Calculated properties

formula  symmetry  method  remark  largest imaginary phonon frequency [cm^-1]
CaCuO2  Cmmm  r2SCAN meta-GGA  has imaginary modes  -53